Relaxed structures from a DFT study of Si on Ge's site at the perfect screw dislocation in Ge (Fd-3m)

They can include metastable forms and reference structures, such as a clean host or a free molecule. Learned potentials proposed many of the starting structures, and made any amorphous part.

The defect in the dipole's cell (Ge575Si, charge +2), relaxed in r2SCAN:
576
Lattice="21.2816 -19.7002 2.0054 20.7081 19.7002 -2.014 0 0 16.0607" pbc="T T T"
Ge 30.174 10.25 -1.006
Ge 27.839 9.479 -0.781
Ge 13.863 6.905 -0.665
Ge 13.869 9.365 -0.732
Ge 25.524 6.194 -0.571
Ge 16.187 10.203 -0.592
Ge 23.175 10.283 -0.578
Ge 16.187 12.665 -0.555
Ge 25.487 13.59 -0.616
Ge 18.552 6.138 -0.497
Ge 20.866 6.979 -0.487
Ge 20.857 9.443 -0.534
Ge 23.167 12.748 -0.524
Ge 18.501 13.505 -0.482
Ge 18.584 3.677 -0.347
Ge 18.476 15.965 -0.342
Ge 20.78 16.821 -0.322
Ge 20.719 19.278 -0.056
Ge 14.186 -0.473 0.048
Ge 16.444 0.378 -0.033
Ge 40.811 0.401 -0.001
Ge 5.836 0.472 0.081
Ge 30.075 0.542 0.284
Ge 25.76 -3.661 0.412
Ge 14.113 -2.939 0.377
Ge 5.713 2.922 0.374
Ge 36.074 3.619 0.401
Ge 33.76 2.752 0.523
Ge 28.08 -2.818 0.557
Ge 8.045 3.674 0.629
Ge 11.826 -6.296 0.749
Ge 11.833 -3.875 0.668
Ge 8.044 6.153 0.733
Ge 30.465 -6.97 0.871
Ge 31.354 6.968 0.877
Ge 10.36 9.42 1.009
Ge 31.359 9.43 0.95
Ge 9.471 -6.988 1.081
Ge 10.359 6.953 1.09
Ge 32.781 -6.173 1.229
Ge 29 6.275 1.209
Ge 12.696 10.191 1.234
Ge 32.779 -3.695 1.326
Ge 28.993 3.853 1.289
Ge 26.677 10.288 1.278
Ge 26.674 12.758 1.34
Ge 7.064 -2.774 1.434
Ge 12.748 2.799 1.401
Ge 15.047 6.107 1.391
Ge 24.358 7.009 1.448
Ge 17.36 9.4 1.433
Ge 24.35 9.472 1.413
Ge 15.014 13.479 1.441
Ge 15.067 3.643 1.546
Ge 22.041 6.169 1.527
Ge 17.367 6.939 1.484
Ge 19.677 10.24 1.473
Ge 19.669 12.701 1.521
Ge 21.982 13.544 1.507
Ge 4.75 -3.64 1.557
Ge 35.11 -2.943 1.584
Ge 26.712 2.919 1.582
Ge 10.752 -0.567 1.675
Ge 19.76 2.858 1.696
Ge 22.067 3.705 1.672
Ge 21.95 16.004 1.657
Ge 34.988 -0.493 1.877
Ge 26.639 0.454 1.913
Ge 17.539 -0.452 2.035
Ge 24.381 -0.397 1.993
Ge 2.291 0.439 1.983
Ge 12.968 0.371 1.963
Ge 19.842 0.401 1.982
Ge 37.305 0.371 1.983
Ge 6.973 -0.339 2.112
Ge 20.041 -16.842 2.278
Ge 22.344 -15.985 2.297
Ge 22.242 -3.696 2.306
Ge 17.596 -2.912 2.283
Ge 22.323 -13.524 2.44
Ge 19.959 -6.999 2.447
Ge 15.287 -3.754 2.386
Ge 24.549 -2.844 2.351
Ge 37.258 2.82 2.359
Ge 4.543 3.742 2.387
Ge 17.657 -12.768 2.482
Ge 24.637 -12.683 2.514
Ge 17.651 -10.303 2.536
Ge 19.968 -9.462 2.492
Ge 15.301 -6.214 2.53
Ge 22.273 -6.157 2.457
Ge 15.337 -13.611 2.574
Ge 24.637 -10.221 2.55
Ge 26.96 -6.92 2.624
Ge 10.623 -2.892 2.615
Ge 12.987 -9.499 2.739
Ge 26.953 -9.378 2.689
Ge 12.988 -7.047 2.744
Ge 29.316 -3.654 2.695
Ge 32.552 3.636 2.659
Ge 29.298 -6.127 2.817
Ge 9.198 3.009 2.762
Ge 32.547 6.106 2.804
Ge 30.106 0.59 2.928
Ge 9.101 0.6 3.047
Ge 30.177 10.264 3.015
Ge 33.983 -7.056 3.234
Ge 8.299 -6.131 3.159
Ge 30.2 3 3.212
Ge 11.546 6.115 3.168
Ge 8.312 -3.655 3.28
Ge 11.549 3.643 3.314
Ge 27.848 7.016 3.28
Ge 13.863 9.396 3.294
Ge 27.845 9.478 3.265
Ge 31.626 -2.896 3.357
Ge 13.87 6.93 3.359
Ge 16.188 10.21 3.425
Ge 23.171 10.275 3.435
Ge 25.483 13.577 3.387
Ge 18.544 6.13 3.516
Ge 25.525 6.2 3.453
Ge 20.86 6.972 3.524
Ge 20.853 9.435 3.479
Ge 16.182 12.67 3.461
Ge 23.165 12.738 3.488
Ge 18.496 13.513 3.535
Ge 36.284 -3.762 3.588
Ge 3.544 -2.837 3.623
Ge 16.259 2.819 3.613
Ge 25.544 3.74 3.586
Ge 38.589 -2.916 3.689
Ge 23.239 2.894 3.702
Ge 18.572 3.667 3.664
Ge 18.472 15.974 3.68
Ge 20.776 16.825 3.699
Ge 38.538 -0.456 3.936
Ge 27.977 -0.344 3.863
Ge 3.379 -0.392 3.983
Ge 21.007 -0.42 4.02
Ge 16.306 0.37 3.989
Ge 23.291 0.437 3.99
Ge 33.972 0.368 4.012
Ge 40.836 0.4 3.987
Ge 20.696 19.28 3.987
Ge 13.986 -0.488 4.098
Ge 5.636 0.46 4.062
Ge 23.522 -16.807 4.279
Ge 18.862 -16.031 4.32
Ge 18.768 -3.729 4.307
Ge 21.075 -2.878 4.284
Ge 31.758 -0.572 4.301
Ge 18.792 -6.19 4.448
Ge 25.75 -3.639 4.425
Ge 14.11 -2.938 4.391
Ge 5.711 2.924 4.391
Ge 36.069 3.642 4.43
Ge 18.836 -13.568 4.469
Ge 25.809 -13.5 4.525
Ge 21.151 -12.721 4.457
Ge 21.145 -10.258 4.502
Ge 23.463 -9.416 4.543
Ge 16.477 -7.028 4.525
Ge 23.458 -6.951 4.49
Ge 28.066 -2.779 4.543
Ge 14.168 -12.79 4.629
Ge 16.482 -9.491 4.56
Ge 25.778 -6.108 4.587
Ge 11.777 -3.688 4.645
Ge 33.751 2.796 4.573
Ge 28.129 -12.684 4.697
Ge 14.166 -10.333 4.697
Ge 28.131 -10.226 4.712
Ge 7.989 3.862 4.684
Ge 11.782 -6.168 4.751
Ge 8 6.282 4.764
Ge 30.47 -6.986 4.893
Ge 31.36 6.948 4.881
Ge 30.459 -9.447 4.966
Ge 10.364 9.429 5.026
Ge 31.357 9.416 4.959
Ge 9.466 -6.968 5.108
Ge 10.354 6.968 5.099
Ge 32.824 -6.3 5.227
Ge 29.044 6.148 5.238
Ge 32.835 -3.88 5.307
Ge 29.049 3.668 5.344
Ge 12.693 10.208 5.279
Ge 26.66 10.312 5.291
Ge 7.073 -2.815 5.415
Ge 12.759 2.76 5.449
Ge 15.046 6.091 5.406
Ge 17.361 9.397 5.447
Ge 24.344 9.471 5.429
Ge 26.657 12.77 5.359
Ge 22.033 6.172 5.542
Ge 17.366 6.932 5.501
Ge 24.348 7.009 5.465
Ge 19.68 10.238 5.487
Ge 19.674 12.702 5.532
Ge 15.016 13.48 5.464
Ge 21.989 13.548 5.52
Ge 4.755 -3.661 5.558
Ge 35.114 -2.943 5.597
Ge 26.715 2.919 5.599
Ge 15.075 3.622 5.567
Ge 9.068 0.553 5.689
Ge 19.752 2.859 5.707
Ge 22.059 3.71 5.683
Ge 21.961 16.011 5.669
Ge 35.189 -0.479 5.926
Ge 26.84 0.469 5.893
Ge 17.535 -0.456 6
Ge 6.853 -0.387 5.977
Ge 24.52 -0.388 6.001
Ge 19.818 0.401 5.97
Ge 37.446 0.372 6.005
Ge 12.849 0.325 6.128
Ge 2.286 0.437 6.052
Ge 20.048 -16.845 6.289
Ge 22.352 -15.994 6.308
Ge 22.254 -3.685 6.327
Ge 17.587 -2.913 6.288
Ge 15.281 -3.759 6.404
Ge 24.568 -2.836 6.379
Ge 37.28 2.817 6.365
Ge 4.54 3.743 6.4
Ge 22.329 -13.532 6.453
Ge 17.66 -12.757 6.501
Ge 24.643 -12.69 6.529
Ge 19.972 -9.454 6.51
Ge 19.965 -6.991 6.466
Ge 15.301 -6.22 6.536
Ge 22.281 -6.148 6.475
Ge 15.342 -13.597 6.602
Ge 17.654 -10.294 6.554
Ge 24.637 -10.229 6.565
Ge 26.955 -6.948 6.632
Ge 9.198 2.877 6.63
Ge 12.98 -9.499 6.723
Ge 26.961 -9.414 6.698
Ge 12.978 -7.037 6.708
Ge 29.277 -3.662 6.679
Ge 32.513 3.636 6.708
Ge 29.278 -6.133 6.825
Ge 10.625 -3.021 6.777
Ge 32.527 6.111 6.829
Ge 31.725 -0.62 6.943
Ge 30.174 10.25 7.024
Ge 10.72 -0.611 7.062
Ge 8.278 -6.127 7.185
Ge 31.628 -3.028 7.233
Ge 11.526 6.109 7.175
Ge 27.838 7.026 7.246
Ge 27.839 9.479 7.25
Ge 33.977 -7.035 7.299
Ge 8.273 -3.657 7.329
Ge 11.508 3.636 7.297
Ge 13.868 9.365 7.305
Ge 30.203 2.873 7.374
Ge 13.863 6.905 7.369
Ge 16.187 10.202 7.44
Ge 25.487 13.59 7.414
Ge 18.552 6.138 7.534
Ge 25.524 6.194 7.46
Ge 20.866 6.979 7.543
Ge 20.857 9.442 7.497
Ge 23.175 10.283 7.452
Ge 16.188 12.664 7.475
Ge 23.168 12.748 7.507
Ge 18.501 13.505 7.549
Ge 36.281 -3.762 7.601
Ge 3.565 -2.84 7.63
Ge 16.278 2.826 7.639
Ge 25.539 3.734 7.604
Ge 38.584 -2.913 7.714
Ge 23.23 2.893 7.707
Ge 18.584 3.677 7.684
Ge 18.476 15.965 7.693
Ge 20.78 16.821 7.711
Ge 33.853 0.32 7.877
Ge 38.534 -0.459 8.005
Ge 3.519 -0.391 8.005
Ge 20.984 -0.419 8.008
Ge 27.859 -0.39 8.028
Ge 16.444 0.378 7.997
Ge 23.286 0.433 7.956
Ge 40.813 0.403 8.03
Ge 20.719 19.278 7.975
Ge 14.186 -0.473 8.078
Ge 5.836 0.473 8.112
Ge 23.516 -16.804 8.305
Ge 18.873 -16.023 8.33
Ge 18.759 -3.724 8.318
Ge 21.065 -2.876 8.295
Ge 30.075 0.547 8.314
Ge 25.762 -3.66 8.447
Ge 14.113 -2.939 8.407
Ge 5.714 2.923 8.405
Ge 36.075 3.621 8.431
Ge 18.844 -13.563 8.482
Ge 25.811 -13.498 8.549
Ge 21.156 -12.72 8.468
Ge 21.148 -10.259 8.516
Ge 16.468 -7.028 8.541
Ge 23.458 -6.956 8.506
Ge 18.784 -6.187 8.462
Ge 14.151 -12.778 8.648
Ge 16.475 -9.491 8.576
Ge 23.465 -9.418 8.557
Ge 25.778 -6.123 8.599
Ge 28.083 -2.818 8.595
Ge 33.761 2.754 8.554
Ge 14.148 -10.308 8.711
Ge 11.833 -3.875 8.698
Ge 8.045 3.675 8.659
Ge 28.123 -12.662 8.764
Ge 28.128 -10.208 8.758
Ge 11.826 -6.296 8.779
Ge 8.045 6.155 8.764
Ge 30.466 -6.969 8.902
Ge 31.354 6.968 8.908
Ge 30.464 -9.436 8.983
Ge 10.36 9.423 9.04
Ge 31.359 9.43 8.981
Ge 9.471 -6.988 9.112
Ge 10.359 6.955 9.121
Ge 29 6.275 9.241
Ge 32.781 -6.171 9.258
Ge 28.994 3.853 9.322
Ge 12.694 10.2 9.268
Ge 26.678 10.288 9.308
Ge 32.779 -3.694 9.37
Ge 12.748 2.799 9.432
Ge 15.047 6.106 9.423
Ge 24.35 9.472 9.443
Ge 26.674 12.758 9.37
Ge 7.064 -2.774 9.464
Ge 17.367 6.938 9.515
Ge 24.358 7.009 9.478
Ge 17.361 9.4 9.464
Ge 19.677 10.24 9.504
Ge 15.013 13.479 9.47
Ge 21.981 13.544 9.538
Ge 4.75 -3.64 9.587
Ge 35.11 -2.943 9.613
Ge 26.713 2.919 9.613
Ge 15.067 3.643 9.577
Ge 22.042 6.168 9.558
Ge 19.669 12.701 9.552
Ge 10.752 -0.567 9.706
Ge 19.76 2.858 9.726
Ge 22.067 3.705 9.702
Ge 21.951 16.004 9.689
Ge 34.988 -0.493 9.907
Ge 26.64 0.454 9.943
Ge 24.381 -0.396 10.024
Ge 2.291 0.44 10.014
Ge 12.968 0.371 9.994
Ge 19.842 0.401 10.013
Ge 37.305 0.371 10.014
Ge 17.539 -0.452 10.065
Ge 6.973 -0.338 10.142
Ge 20.042 -16.841 10.309
Ge 22.345 -15.984 10.328
Ge 22.242 -3.696 10.337
Ge 17.595 -2.912 10.313
Ge 15.286 -3.754 10.417
Ge 24.548 -2.844 10.383
Ge 37.259 2.82 10.389
Ge 4.543 3.744 10.417
Ge 22.324 -13.524 10.471
Ge 17.658 -12.767 10.513
Ge 24.638 -12.682 10.545
Ge 19.969 -9.461 10.523
Ge 19.959 -6.998 10.477
Ge 22.273 -6.156 10.487
Ge 15.338 -13.609 10.604
Ge 17.651 -10.303 10.567
Ge 24.638 -10.22 10.581
Ge 15.301 -6.214 10.56
Ge 10.623 -2.892 10.645
Ge 26.955 -9.377 10.72
Ge 26.962 -6.918 10.655
Ge 29.328 -3.655 10.735
Ge 32.553 3.636 10.69
Ge 12.987 -9.499 10.769
Ge 12.988 -7.047 10.774
Ge 9.198 3.01 10.793
Ge 32.547 6.106 10.835
Ge 29.301 -6.126 10.85
Ge 30.108 0.585 10.958
Ge 30.177 10.264 11.046
Ge 9.101 0.601 11.077
Ge 8.299 -6.131 11.19
Ge 30.202 2.996 11.243
Ge 11.546 6.116 11.198
Ge 33.979 -7.045 11.27
Ge 8.313 -3.655 11.311
Ge 11.55 3.644 11.344
Ge 27.848 7.017 11.312
Ge 13.863 9.398 11.323
Ge 27.845 9.479 11.296
Ge 31.646 -2.918 11.427
Ge 13.869 6.932 11.389
Ge 25.483 13.577 11.417
Ge 18.544 6.13 11.546
Ge 25.525 6.2 11.484
Ge 20.853 9.435 11.509
Ge 16.188 10.211 11.456
Ge 23.171 10.275 11.465
Ge 16.181 12.671 11.491
Ge 23.165 12.738 11.518
Ge 36.275 -3.764 11.621
Ge 16.259 2.818 11.643
Ge 25.544 3.74 11.616
Ge 20.86 6.972 11.554
Ge 18.495 13.512 11.566
Ge 38.582 -2.917 11.72
Ge 3.544 -2.837 11.654
Ge 23.239 2.894 11.732
Ge 18.572 3.667 11.695
Ge 18.469 15.974 11.709
Ge 20.774 16.824 11.729
Ge 27.978 -0.345 11.894
Ge 38.536 -0.458 11.966
Ge 3.379 -0.392 12.013
Ge 16.306 0.369 12.02
Ge 23.29 0.437 12.02
Ge 33.97 0.367 12.042
Ge 40.834 0.399 12.017
Ge 20.695 19.279 12.017
Ge 13.986 -0.488 12.128
Ge 21.007 -0.42 12.051
Ge 5.636 0.461 12.092
Ge 23.522 -16.806 12.31
Ge 18.767 -3.729 12.337
Ge 21.073 -2.878 12.314
Ge 31.76 -0.58 12.335
Ge 18.862 -16.03 12.35
Ge 14.11 -2.938 12.421
Ge 5.711 2.925 12.421
Ge 18.836 -13.567 12.5
Ge 21.151 -12.721 12.488
Ge 21.145 -10.257 12.533
Ge 23.459 -6.951 12.52
Ge 18.792 -6.191 12.478
Ge 25.751 -3.639 12.454
Ge 36.069 3.64 12.46
Ge 25.81 -13.498 12.555
Ge 16.481 -9.491 12.59
Ge 23.464 -9.415 12.573
Ge 16.477 -7.028 12.555
Ge 25.778 -6.108 12.617
Ge 28.068 -2.779 12.575
Ge 33.751 2.794 12.604
Ge 14.168 -12.791 12.66
Ge 28.131 -12.68 12.728
Ge 14.166 -10.333 12.728
Ge 28.134 -10.221 12.743
Ge 11.777 -3.688 12.676
Ge 7.989 3.863 12.714
Ge 11.782 -6.168 12.781
Ge 8.001 6.283 12.794
Ge 30.478 -6.975 12.924
Ge 31.36 6.948 12.911
Ge 30.464 -9.438 12.997
Ge 31.357 9.416 12.99
Ge 9.466 -6.968 13.138
Ge 10.355 6.971 13.129
Ge 10.365 9.432 13.055
Ge 32.825 -6.25 13.26
Si 32.833 -3.87 13.344
Ge 29.044 6.147 13.269
Ge 12.692 10.217 13.305
Ge 26.659 10.313 13.322
Ge 7.073 -2.815 13.445
Ge 29.05 3.666 13.374
Ge 15.046 6.091 13.435
Ge 26.657 12.77 13.39
Ge 12.759 2.76 13.479
Ge 17.366 6.932 13.531
Ge 24.348 7.009 13.495
Ge 17.361 9.397 13.477
Ge 24.344 9.471 13.459
Ge 19.68 10.238 13.517
Ge 15.015 13.481 13.496
Ge 21.989 13.548 13.55
Ge 4.755 -3.661 13.588
Ge 35.077 -2.958 13.623
Ge 26.715 2.919 13.629
Ge 15.075 3.621 13.597
Ge 22.033 6.171 13.572
Ge 19.673 12.702 13.562
Ge 9.068 0.553 13.718
Ge 19.752 2.859 13.737
Ge 22.058 3.71 13.713
Ge 21.961 16.01 13.698
Ge 26.84 0.469 13.923
Ge 17.535 -0.456 14.031
Ge 35.183 -0.489 13.955
Ge 6.854 -0.387 14.007
Ge 24.519 -0.388 14.031
Ge 19.818 0.401 14
Ge 37.44 0.366 14.035
Ge 2.286 0.436 14.082
Ge 12.848 0.325 14.158
Ge 20.048 -16.846 14.319
Ge 22.351 -15.994 14.339
Ge 17.587 -2.913 14.319
Ge 15.281 -3.759 14.434
Ge 22.253 -3.685 14.356
Ge 24.566 -2.837 14.408
Ge 37.277 2.813 14.395
Ge 4.54 3.742 14.431
Ge 22.329 -13.532 14.484
Ge 17.66 -12.758 14.531
Ge 19.972 -9.454 14.541
Ge 19.964 -6.991 14.496
Ge 22.281 -6.149 14.505
Ge 15.342 -13.598 14.632
Ge 24.643 -12.689 14.559
Ge 17.654 -10.295 14.584
Ge 24.637 -10.229 14.595
Ge 15.301 -6.22 14.566
Ge 26.962 -9.414 14.728
Ge 12.978 -7.037 14.738
Ge 26.955 -6.948 14.663
Ge 29.281 -3.662 14.706
Ge 9.198 2.877 14.66
Ge 32.512 3.635 14.738
Ge 12.98 -9.499 14.753
Ge 10.625 -3.021 14.807
Ge 29.278 -6.131 14.854
Ge 32.527 6.111 14.86
Ge 31.725 -0.626 14.971
Ge 10.72 -0.611 15.092
Ge 8.278 -6.127 15.215
Ge 31.644 -3.042 15.235
Ge 11.526 6.11 15.204
Ge 33.974 -7.024 15.324
Ge 11.508 3.636 15.326
Ge 27.838 7.026 15.275
Ge 8.273 -3.657 15.359
Ge 30.204 2.869 15.404
Ge 36.271 -3.762 15.626
Ge 25.539 3.734 15.634
Ge 38.577 -2.915 15.742
Ge 3.565 -2.84 15.659
Ge 16.278 2.826 15.669
Ge 23.23 2.893 15.738
Ge 33.851 0.316 15.907
Ge 38.531 -0.461 16.034
Ge 3.519 -0.391 16.034
Ge 20.983 -0.42 16.038
Ge 23.286 0.433 15.986
Ge 27.857 -0.391 16.058
Ge 23.516 -16.805 16.335
Ge 18.758 -3.724 16.348
Ge 21.065 -2.877 16.325
Ge 18.871 -16.026 16.36
Ge 18.843 -13.565 16.512
Ge 21.155 -12.721 16.498
Ge 21.147 -10.26 16.546
Ge 23.457 -6.957 16.536
Ge 18.783 -6.188 16.493
Ge 25.811 -13.498 16.579
Ge 16.475 -9.492 16.607
Ge 23.464 -9.419 16.587
Ge 16.467 -7.029 16.572
Ge 25.777 -6.124 16.629
Ge 14.151 -12.778 16.679
Ge 14.148 -10.308 16.741
Ge 28.123 -12.662 16.794
Ge 28.128 -10.209 16.788
Ge 30.464 -9.437 17.013
